DFT results

HSE06 hybrid DFT gives Yb2O2Te [P-3m1] (at 3 GPa) an elastic tensor component C13 of 79.48 GPa, an elastic tensor component C33 of 239.6 GPa, an elastic tensor component C44 of 85.66 GPa, a Hill-averaged Poisson ratio of 0.259, a longitudinal wave velocity of the polycrystalline aggregate of 4.830 km/s and a transverse wave speed cT in a polycrystalline solid of 2.756 km/s. DFT (PBEsol) predicts that Ni2CuSe6 [C2/m] (-1% uniaxial strain along [010]) has an atomic volume of 17 Å³ per atom.